First-principles data

Crystal  Symmetry  Case  Functional  Remark  Result
ordered ZnS₀.₂₅Te₀.₇₅  I-42m  -  Stillinger-Weber (force field)  -  bulk modulus 77 GPa
Mg₁₄MnBi  P-6m2  -  r2SCAN meta-GGA  -  density of states within about 0.4 eV of the Fermi level 0.430 states/eV per atom; spin polarisation near the Fermi level -18.37 %; largest spin moment on one atom 4.385 μB
Y8C3NS4  R-3m  Te substituting for S (site 2 of 2), 1 in 8  vdW-DF3-opt2  -  density of states within about 0.4 eV of the Fermi level 0.159 states/eV per atom
KScIn₂Br₆  R3  -  r2SCAN meta-GGA  -  lattice constant a 8.021 Å; lattice constant c 19.26 Å
Fr2NaInF6  Fm-3m  -  HSE06 hybrid DFT  doubtful  hole mass (harmonic mean over directions) 2.171 m_e
Pt₂PdAl  Fmmm  gallium dopant on an aluminum site, 1/8 substitution  r2SCAN+SOC  -  density of states within about 0.4 eV of the Fermi level 0.548 states/eV per atom
Ga₂Al₄N₃As₃  P3m1  mercury dopant on an aluminum site (next to 4 As), 1/12 substitution  HSE06 hybrid DFT  doubtful: it includes the strain energy of another functional's geometry  substitution energy 1.90 eV
Cs2Pb2IBr5  Cm  -  r2SCAN meta-GGA  -  mean electron mass 0.63 m_e
SnSiGe₂Se₈  C2  -  BEEF-vdW  -  mean electron mass 0.36 m_e
ZrNbCu2Si4  P4mm  Ti substituting for Zr, 1 in 4  HSE06 hybrid DFT  -  density of states within about 0.4 eV of the Fermi level 0.165 states/eV per atom
TiCoGe2  P4/nmm  -  PET-OMat-S (machine-learned potential)  -  shear modulus (Hill average) 73.25 GPa; Young's modulus (Hill average) 182.8 GPa; elastic constant C11 205.5 GPa; elastic constant C12 90.47 GPa; elastic constant C13 74.32 GPa; elastic constant C33 197.9 GPa
La₂NiAl₄Ge₂  I4/mmm  (101) surface, 8.3 Å thick layer  HSE06 hybrid DFT  -  computed band gap 0.00 eV